Computed values

* Au3SeF [P-1]: r2SCAN+rVV10 magnetic moment per atom 0.0 μB/atom
* PdIn2GeTe5 [P3m1]: r2SCAN+rVV10 theoretical density 6.40 g/cm³, energy relative to competing phases 76 meV/atom, crystal binding energy relative to isolated atoms 3.21 eV/atom, density of states at the Fermi level 0.12 per eV per atom
* VNi3P3 [P2_1/m]: r2SCAN+rVV10 largest atomic magnetic moment 0.76 μB, magnetization 0.00 T, magnitude of the spin polarization at the Fermi level 0.00 %, FM stabilisation energy against the most favourable competing order -7 meV per magnetic atom
* Au2RuO3 [Pm]: r²SCAN theoretical density 10.43 g/cm³, energy relative to competing phases 48 meV/atom, crystal binding energy relative to isolated atoms 4.20 eV/atom, density of states at the Fermi level 0.27 per eV per atom
* Ti4Nb2Mn6Ge [R-3m]: r²SCAN largest atomic magnetic moment 2.70 μB, magnetization 0.14 T, magnitude of the spin polarization at the Fermi level 7 %
* HfNi3 [Pm-3m]: r²SCAN shear modulus G 93 GPa, modulus of elasticity 241 GPa
* SbAsS3 [P2_1/c]: r²SCAN average volume per atom 27 Å3/atom
* AuCr2SbO4 [P3]: r2SCAN+U+rVV10 ΔHf -1.8 eV/atom
* Pt2In2Te5 [I4/mmm]: r2SCAN+rVV10 magnetic moment per atom 0.0 μB/atom
* Au2AgGa [P-4m2]: r²SCAN average volume per atom 18 Å3/atom
* ZnGaPO [P6_3mc]: r2SCAN+rVV10 magnetic moment per atom 0.0 μB/atom
* LiMg2CoFeS5 [P3m1]: r²SCAN incompressibility 54 GPa
* MgMn2MoO6 [R3]: r2SCAN+U average volume per atom 11 Å3/atom
* AgIr2O5 [Pmma]: r²SCAN ΔHf -0.7 eV/atom
* CrZn3P4 [P2_1/c]: r2SCAN+rVV10 ΔHf -0.3 eV/atom
* RhIn2 [Fm-3m]: r²SCAN calculated Eg 0.0 eV